First-principles data

Cu2PdWSe4 (space group P-42m), temperature: 300, bands: hse06, carriers: electrons, doping: 19 by AMSET (r2SCAN's bands fitted to HSE06's, with spin-orbit coupling) → 1/τ_POP (electrons, pure crystal, 300 K) 22.4 per ps, AMSET-predicted Seebeck coefficient α at room temperature for 10¹⁹ cm⁻³ electron doping -467 μV K⁻¹
sulvanite-type Cu3NbS4, temperature: 300, bands: hse06, carriers: electrons, doping: 19 by AMSET (r2SCAN's bands fitted to HSE06's, with spin-orbit coupling) → 1/τ_POP (electrons, pure crystal, 300 K) 5.9 per ps